According to RPBE//rev-vdW-DF2, the reaction SiHCl3* → SiHCl2* + Cl* on Ru(0001) (remark: not checked against measurements) has an energy of reaction with all species adsorbed separately of -2.73 eV. At the rev-vdW-DF2 level, the reaction SiOH* → OH* + Si* on W(110) (remark: not checked against measurements) shows an energy of reaction with all species adsorbed separately of -0.16 eV.